vdW-DF-cx gives ordered Sn0.1Ge0.9 [I-4m2, No. 119] a volume per atom of 24.7 Å^3/atom.